Computed values

Formula  Space group  System  Functional  Remark  Initial-state B 1s BE shift vs. the perfect crystal (avg. of 4 atoms, 1.5 Å from defect center) [eV]
BN  F$\bar{4}$3m  nitrogen vacancy defect, charge state -1  r²SCAN  such values missed their lab check, which had only other elements  -1.13